crystal, system, method, remark, result
Mg-Ti-Ag-Tl compound MgTiAgTl, "(110) slab, about 10 Å thick, with gallium in place of the outermost thallium", r²SCAN, -, spin polarisation near the Fermi level 28.46 %; maximum spin magnetic moment on a single atom 1.145 μB
full-Heusler MnCo2Si, "aluminum incorporated on the silicon sublattice (Al_Si), 1 in every 8 substituted", PBEsol, "doubtful: the average over energy may be far from the value at the Fermi level itself, and can even change the other way", spin polarisation near the Fermi level 65.42 %